At the PBEsol level, the (0 0 1) facet of Ta-Rh compound TaRh (P4/nmm, tetragonal) (6.0 Å thick film) shows a γ_surf of 3.35 J/m².

At the MACE-MPA-0 (machine-learned potential) level, the (10-10) facet of Mg-Sc-Pd compound MgSc2Pd3 (P-3m1, trigonal) (11.9 Å thick film) shows a γ_surf of 1.22 J/m².

At the LDA level, the (1 0 0) facet of K2AgVSe4 (potassium silver vanadium selenide) (Fddd, orthorhombic) (7.3 Å thick film) (remark: doubtful: it includes the strain energy of another functional's geometry) shows a γ_surf of 0.94 J/m².

According to HISS, the (1 0 0) facet of Ag2SnTe3 (silver tin telluride) (Cmc21, orthorhombic) (13.5 Å thick film) (remark: doubtful: it includes the strain energy of another functional's geometry) has a γ_surf of 0.15 J/m².

According to HSE06, the (1 1 0) Al2PAs surface (I-42d, tetragonal) (5.9 Å thick film) has a γ_surf of 0.96 J/m².

At the GAM level, the (1 0 0) AgZnPS4 surface (I-4, tetragonal) (5.7 Å thick film) (remark: doubtful: it includes the strain energy of another functional's geometry) shows a γ_surf of 0.22 J/m².

According to r2SCAN, the (001) surface of Zr3Sn (Cmcm) (5.1 Å film) has a γ_surf of 1.54 J/m².

According to PET-OMat-S (machine-learned potential), the (101) surface of Au2Sn (I4/mmm) (10.2 Å film) has a γ_surf of 0.56 J/m².

According to HSE06, the (1 0 1) facet of VMo4Si3 (vanadium molybdenum silicide) (I4/mcm, tetragonal) (4.3 Å thick film) (remark: doubtful: it includes the strain energy of another functional's geometry) has a γ_surf of 2.43 J/m².

According to r2SCAN+SOC, the (1 1 0) facet of Nb-Rh compound NbRh8 (I4/mmm, tetragonal) (11.4 Å thick film) has a γ_surf of 2.45 J/m².

At the r2SCAN level, the (11-20) facet of KLiMnCl6 (potassium lithium manganese chloride) (P312, trigonal) (9.3 Å thick film) (remark: doubtful: the cell's symmetry or starting geometry may have kept it from a lower structure) shows a γ_surf of 0.31 J/m².

According to r2SCAN+SOC, the (0 1 0) facet of Ba3Ga2Ge2 (barium gallium germanide) (Immm, orthorhombic) (12.4 Å thick film) (remark: doubtful: it includes the strain energy of another functional's geometry) has a γ_surf of 0.87 J/m².

According to PBEsol, the (1 0 0) facet of PdAuSn6Sb2 (palladium gold tin antimonide) (C2, monoclinic) (17.4 Å thick film) (remark: doubtful: the cells may differ in a second way, such as a distortion that only some of them made, so their differences needn't come from the stated change) has a γ_surf of 0.47 J/m².

At the HSE06 level, the (0 0 1) facet of TaRhP (tantalum rhodium phosphide) (Pnma, orthorhombic) (7.1 Å thick film) (remark: doubtful: it includes the strain energy of another functional's geometry) shows a γ_surf of 2.39 J/m².

At the SG4 level, the (1 0 0) facet of ScZrS (scandium zirconium sulfide) (P4/nmm, tetragonal) (7.2 Å thick film) (remark: doubtful: it includes the strain energy of another functional's geometry) shows a γ_surf of 1.53 J/m².

At the HSE06 level, the (11-20) facet of Mg-La-Sc-Pd compound MgLaSc2Pd4 (R-3m, rhombohedral) (11.4 Å thick film) (remark: doubtful: it includes the strain energy of another functional's geometry) shows a γ_surf of 1.16 J/m².

According to HSEsol, the (1 0 0) facet of Mn-Ni-Zn compound Mn2Ni4Zn3 (C2/m, monoclinic) (11.2 Å thick film) (remark: doubtful: it includes the strain energy of another functional's geometry) has a γ_surf of 1.77 J/m².

According to SOGGA, the (11-20) facet of Ru-Pt-Ni compound Ru2PtNi (R3m, rhombohedral) (8.0 Å thick film) (remark: doubtful: it includes the strain energy of another functional's geometry) has a γ_surf of 2.98 J/m².

At the WC level, the (0001) facet of Mo-Ir compound MoIr3 (P63/mmc, hexagonal) (8.7 Å thick film) (remark: doubtful: it includes the strain energy of another functional's geometry) shows a γ_surf of 2.87 J/m².

According to HSE06, the (10-10) facet of Sr-Pt-Au compound Sr6Pt2Au (P-31m, trigonal) (12.9 Å thick film) (remark: doubtful: it includes the strain energy of another functional's geometry) has a γ_surf of 0.61 J/m².

According to PET-OMAD-S (machine-learned potential), the (0 0 1) Te surface (Pm-3m, cubic) (13.0 Å thick film) has a γ_surf of 0.13 J/m².

According to N12, the (1 0 0) facet of AgCuAl2Te4 (silver copper aluminum telluride) (I-42m, tetragonal) (15.2 Å thick film) (remark: doubtful: it includes the strain energy of another functional's geometry) has a γ_surf of 0.65 J/m².

According to MACE-MPA-0 (machine-learned potential), the (1 0 0) RbMoPO5Cl surface (P4/nmm, tetragonal) (9.7 Å thick film) has a γ_surf of 0.36 J/m².

According to r2SCAN, the (11-20) facet of MgPbF6 (magnesium lead fluoride) (R-3, rhombohedral) (10.6 Å thick film) has a γ_surf of 0.72 J/m².